Simulation summary

Crystal & Space group & Method & Hill shear modulus [GPa] & Aggregate Young's modulus Y (VRH) [GPa] & Single-crystal elastic constant C11 [GPa] & Single-crystal elastic constant C12 [GPa] & Single-crystal elastic constant C13 [GPa] & Single-crystal elastic constant C33 [GPa] \\
\hline
In$_{2}$Mn & P4/mmm & PET-OMat-S (machine-learned potential) & 50.27 & 134.1 & 199.3 & 65.14 & 103.2 & 323.9 \\